Simulation summary

## Na5LiO6 (R32)
HSE results
formation energy: -1.05 eV per atom

## InGaAl3Sb5 (Imm2)
r²SCAN results
formation energy: -0.25 eV per atom

## MgCu2SiS2Se2 (Fmm2, #42)
HSE results
formation energy: -0.76 eV per atom

## Ni3Cu2Al3 (P-1)
GGA-PBEsol results
formation energy: -0.41 eV per atom

## SnSeTe (C2/m)
GGA-PBEsol results
formation energy: -0.22 eV per atom

## AgZnPS2O2 (C2, #5)
WC results
formation energy: -0.97 eV per atom

## Zn4P2BrCl (I-4, #82)
HSE results
formation energy: -0.60 eV per atom

## Ni5Pt3Pd6Al2 (C2, #5)
HSE results
remark: doubtful: it includes the strain energy of another functional's geometry
formation energy: -0.48 eV per atom

## Ti2Al3 (P4/m, #83)
r²SCAN results
formation energy: -0.47 eV per atom

## La2CeSn3Bi6 (C2/m, #12)
GGA-PBEsol results
formation energy: -0.57 eV per atom

## Ti6CrIr5 (Cmmm, #65)
PET-OMat-S (machine-learned potential) results
formation energy: -0.78 eV per atom

## Ca2Cu (Pnma)
PET-OMat-S (machine-learned potential) results
formation energy: -0.12 eV per atom

## Ni2Ru2Co4Si3Ge (Pm, #6)
HSE results
remark: doubtful
formation energy: -0.42 eV per atom

## chalcopyrite CuBSe2
r²SCAN results
formation energy: -0.19 eV per atom

## MgCdS2 (Pna21)
TPSS results
remark: doubtful: it includes the strain energy of another functional's geometry
formation energy: -1.06 eV per atom

## AgZn4 (I4/mmm, #139)
HSE results
remark: doubtful: it includes the strain energy of another functional's geometry
formation energy: 0.01 eV per atom

## Ga2Te2Se (Cc, #9)
HSE results
formation energy: -0.51 eV per atom

## N-phase sodium niobate
r²SCAN results
formation energy: -2.74 eV per atom
observed: NaNbO3 (orthorhombic, Pbcm): formation enthalpy = -1287 kJ/mol (298 K)

## RbTiSe2 (C2/c, #15)
r²SCAN results
formation energy: -1.44 eV per atom

## Ca3Ag2Ga (P4/mmm, #123)
HSE results
formation energy: -0.32 eV per atom

## TaRhCoZn (F-43m, #216)
BLYP results
remark: doubtful: it includes the strain energy of another functional's geometry
formation energy: -0.27 eV per atom

## BaSrCu2Ge6 (Amm2, #38)
BEEF-vdW results
formation energy: -0.32 eV per atom

## La4N2O (R-3m, #166)
r²SCAN results
formation energy: -1.78 eV per atom

## Ba2TiSnO6 (P4/mmm)
r2SCAN+rVV10 results
formation energy: -3.06 eV per atom